Calculated properties

According to PET-OMAD-S (machine-learned potential), WMoSi₄ (C2/m, #12) ([001], [010] shear strain component = +4.5%) has an energy relative to the unstrained cell of 15.32 meV/atom and a shear stress of 8.180 GPa.